Computed values

1. TiC (100), bare, HfCl4 adsorbed, 1.21 nm² supercell, gas pressure 10 Pa: transition-state theory on r²SCAN+rVV10 (remark: not checked against measurements) lg θeq for molecular adsorption at 250 °C, with no reactions considered 0.0
2. H-terminated Ge(111) (one H per top Ge atom) with 2.4 H per nm² replaced by I, reaction H(surface) + 1/2 I2(g) → I(surface) + 1/2 H2(g), surface area of 1.25 nm² per cell: RPBE//r²SCAN+rVV10 (remark: r2SCAN+rVV10 missed its lab check on metals) ΔEr averaged over coverage from 0 to this value -0.81 eV
3. isolated slab with 6 metal-atom layers built from bulk P21/c HfO2 in the (100) orientation, O adatoms bound as peroxide, 2 per 27 Å² on each surface: HSE06 on r²SCAN+rVV10 geometries (remark: not checked against measurements; the k-mesh can miss a band edge) IP (average of both sides) 8.79 eV, Eea averaged over the two sides 4.39 eV, theoretical electronic band gap (counting any surface states) 4.41 eV
4. amorphous multicomponent oxide with In, Ga and Zn cations in a mole ratio of 3:1:2, In atom (with a share of the trapped electrons; neighbours O at 2.24, 2.26, 2.29, 2.30 and 2.34 Å; nearest metal Ga at 2.61 Å; 2.34 Å from the defect) at interstitial H (charge -1; as a hydroxyl; nearest metals In at 2.3 Å, In at 2.4 Å, In at 2.4 Å, In at 2.8 Å and In at 2.9 Å): DFT-r2SCAN (remark: not checked against measurements; a learned potential made the glass; it may ionize in a larger cell; metals trap two of the electrons, and in HSE06 such forms are almost never as stable as charge +1; without the cell's charged background, about 0.2 eV higher per unit of positive charge; with the core hole its sign may differ) In 1s BE shift (initial state only) vs. mean In BE of the defect-free film 0.29 eV, change in the atom's initial-state In 1s binding energy on introducing the defect 0.29 eV